Compound & Symmetry & Method & Bulk modulus B$_0$ [GPa] \\
\hline
Co$_3$Ir$_2$ & C2/m & r2SCAN & 214 \\